Computed values

Ge2PoI2 (No. 166) by HSE06+D3 → calculated Eg 1.34 eV
Li5InO4 (C2/m) by r2SCAN+rVV10 → calculated Eg 4.08 eV